DFT results

Task: estimate the DFT (r2SCAN) result for an O vacancy near the interface of orthorhombic Hf0.5Zr0.5O2(100) on amorphous SiO2 (5.7 Å into the amorphous SiO2 from interface 1, at a site bonded to 2 Si) (remark: one site in one model; a metastable level in HSE06; includes a wider rearrangement of the stack; not converged with the cell's size; the same calculation in HSE06 missed its lab check).
Answer: defect charge transition energy (+2/+1) above the valence band edge of orthorhombic Hf0.5Zr0.5O2 2.53 eV and defect charge transition energy (+1/0) above the valence band edge of orthorhombic Hf0.5Zr0.5O2 2.39 eV